Computed values

Q: What does HISS give for Sc4SnSe3 [Cmmm]?
A: The volume per atom is 21.5 Å^3/atom.

Task: estimate the r2SCAN+D3(BJ) result for C substituting for N in Zr4YN4 [I4/m, No. 87] (substitution level 1/16).
Answer: electronic DOS in a window of about ±0.4 eV centered on the Fermi energy 0.322 states/eV per atom